First-principles data

Fe13Ge2Sn [P4/mmm] was studied in DFT-PBEsol, where its net magnetization equals 1.65 μB/atom. The (010) surface plane of Br10CoY6 [P-1] (8.0 Å thick film) was studied in DFT-PBEsol, where its net magnetization equals 0.05 μB/atom. Within hybrid DFT (HSE06), the (100) surface plane of As2FeRhSr [I-4m2] (7.9 Å thick film) is found to have a net magnetization of 0.47 μB/atom. Within hybrid DFT (HSE06), Al3F18Gd2La [Immm] is found to have a net magnetization of 0.58 μB/atom. A (110) film of Ni4Pd (t_film ≈ 8 Å, surface ∥ parent {210}_cubic, outermost Ni → Pt) was studied in DFT (r2SCAN), where its net magnetization equals 0.64 μB/atom. Within DFT (r2SCAN), CoFe7 [Fmmm] (remark: doubtful: it relaxed to a cell whose proportions differ from the given one's by over 8%) is found to have a net magnetization of 2.62 μB/atom. DyBiV2O8 [I-4m2] was studied in hybrid DFT (HSE06), where its net magnetization equals 0.42 μB/atom. BaSr2Fe2SnO9 [P-3m1] was studied in DFT-PBEsol, where its net magnetization equals 0.51 μB/atom. Within DFT (LDA), CoCr2Ge [F-43m] (remark: doubtful) is found to have a net magnetization of 0.28 μB/atom. Within HSE12s, Co8Fe3Ru3Ni2 [Fmm2] is found to have a net magnetization of 2.01 μB/atom. Within PBEsol+SOC, Ga2Gd [P6/mmm] is found to have a net magnetization of 2.37 μB/atom. MnReSi2Sr2 [P-4m2] was studied in DFT (LDA), where its net magnetization equals 0.42 μB/atom.